{"compound": "B2 PtTi", "method": "r2SCAN+rVV10", "density of states within about 0.2 eV of the Fermi level [states/eV per atom]": 1.248, "mean Fermi velocity [10⁵ m/s]": 4.267}
{"compound": "Hf2TiKO6", "space_group": "Fm-3m", "method": "PBE", "density of states within about 0.2 eV of the Fermi level [states/eV per atom]": 0.351, "spin polarisation near the Fermi level [%]": 94.64, "shear modulus (Hill average) [GPa]": 80.90, "Young's modulus (Hill average) [GPa]": 207.3, "elastic constant C11 [GPa]": 344.4, "elastic constant C12 [GPa]": 64.41}
{"compound": "Ni2OsSi", "space_group": "Fm-3m", "method": "LAK", "density of states within about 0.2 eV of the Fermi level [states/eV per atom]": 0.827, "mean Fermi velocity [10⁵ m/s]": 2.419}
{"compound": "SnSi7", "space_group": "P3m1", "system": "under uniaxial strain of +3.6% in the [0001] direction", "method": "SCAN", "density of states within about 0.2 eV of the Fermi level [states/eV per atom]": 0.104}
{"compound": "NiPS3", "system": "sheet, +4.5% biaxial strain in its plane", "method": "PBEsol", "remark": "doubtful", "density of states within about 0.2 eV of the Fermi level [states/eV per atom]": 0.694, "energy relative to the unstrained cell [meV/atom]": 40.34, "mean in-plane stress, positive in tension [N/m]": 4.612}
{"compound": "LiPtGe2", "space_group": "Pnnm", "method": "PBE", "density of states within about 0.2 eV of the Fermi level [states/eV per atom]": 0.319}
{"compound": "TaAlS4", "space_group": "Cmmm", "system": "under uniaxial strain of +1% in the [100] direction", "method": "revPBE", "density of states within about 0.2 eV of the Fermi level [states/eV per atom]": 0.159}
{"compound": "ZnAgMn6N2", "space_group": "P4/mmm", "method": "WC", "density of states within about 0.2 eV of the Fermi level [states/eV per atom]": 0.796, "spin polarisation near the Fermi level [%]": -22.97, "largest spin moment on one atom [μB]": 2.779}
{"compound": "V2Ti3CN4", "space_group": "R3m", "method": "RPBE", "density of states within about 0.2 eV of the Fermi level [states/eV per atom]": 0.493}
{"compound": "Ru2Cl3Br3", "space_group": "Amm2", "system": "+3% uniaxial strain along [100]", "method": "vdW-DF-C09", "density of states within about 0.2 eV of the Fermi level [states/eV per atom]": 0.755, "energy relative to the unstrained cell [meV/atom]": 6.730, "uniaxial stress, positive in tension [GPa]": 2.783}
{"compound": "rock salt TaC", "method": "revPBE", "density of states within about 0.2 eV of the Fermi level [states/eV per atom]": 0.322, "mean Fermi velocity [10⁵ m/s]": 9.472}
{"compound": "Ni4GeSi3", "space_group": "Pm", "system": "biaxial ε_∥ = +3%, (001) plane", "method": "SCAN", "density of states within about 0.2 eV of the Fermi level [states/eV per atom]": 0.263}
{"compound": "GaSb", "space_group": "P4/mmm", "method": "PBEsol", "density of states within about 0.2 eV of the Fermi level [states/eV per atom]": 0.467}
{"compound": "rutile WO2", "method": "MS2", "density of states within about 0.2 eV of the Fermi level [states/eV per atom]": 0.289}
{"compound": "In3NTe3", "space_group": "P-62m", "system": "on the lattice of Sc3NTe3", "method": "PBEsol", "density of states within about 0.2 eV of the Fermi level [states/eV per atom]": 0.510}
{"compound": "Nb2CAs MAX phase", "space_group": "P63/mmc", "system": "+1.5% biaxial strain in the (0001) plane, other dimensions held", "method": "r2SCAN", "density of states within about 0.2 eV of the Fermi level [states/eV per atom]": 0.325, "energy relative to the unstrained cell [meV/atom]": 9.059, "mean in-plane stress, positive in tension [GPa]": 6.713}